We ran r2SCAN meta-GGA on Rh2 Y1(11-23) (P63/mmc, No. 194) and found that its E_surf is 1.90 J/m2.

We ran r2SCAN meta-GGA on Cd1 Pt1 Zr6 (Pm-3, No. 200) and found that its atomic volume is 21.1 Å3/atom.

When Ge5 K1 Ni5 Sr2 (P4/nmm, No. 129) is calculated with DFT (PBEsol), the atomic volume is 19.7 Å3/atom.

We ran r2SCAN meta-GGA on Hg1 S4 Ti2 (P2/m, No. 10) and found that its ρ_calc is 3.97 g/cm^3, its E_compound − E_competing phases is 24 meV/atom, its crystal binding energy relative to isolated atoms is 4.36 eV atom⁻¹ and its DOS at E_F is 0.28 per eV per atom.

We ran r2SCAN+rVV10 on Pb1 S3 (P21/m, No. 11) and found that its calculated band gap E_g is 0.36 eV.

When the (103) surface of SrZrVGeO (P4/nmm) is calculated with r2SCAN meta-GGA (remark: perhaps lowered by a distortion), the E_surf is 1.69 J/m2.

When Hg2AsCl (Pmma) is calculated with r2SCAN+rVV10, the ΔH_f is -0.36 eV atom⁻¹.

When Cu3 Mg8 O12 Sb1 (P-31m, No. 162) is calculated with the study of doping limits (r2SCAN, against HSE06's band edges), the E_F − E_V at the p-type doping limit is -0.43 eV and the upper limit of the Fermi level under n-type doping, measured down from the CBM is 0.39 eV.